Computed values

Formula  Symmetry  Functional  Theoretical G0W0+SOC direct band gap [eV]  Theoretical minimum direct gap minus fundamental gap from G0W0 with spin-orbit coupling [eV]
Bi2WO6 (bismuth tungstate)  Aea2  G0W0@r2SCAN (with r2SCAN's spin-orbit coupling added)  3.62  0.00